Within PET-OMat-S (machine-learned potential), rhombohedral Ge7Si2C in R3m is found to have a lowest optical phonon at the zone centre (negative if imaginary) of 48.57 cm⁻¹.